Calculated properties

Q: What does r²SCAN+D3(BJ) give for A-lanthanum sesquioxide (uniaxially strained by -1% along [0001]) (remark: doubtful)?
A: The hole conductivity effective mass (directional harmonic mean) is 1.931 m0.

Q: What does PBE give for Sb3GaAs4 in R3m (on the lattice of In3GaAs4)?
A: The mean density of states in a window of roughly ±0.2 eV centred on EF is 0.432 states/eV per atom.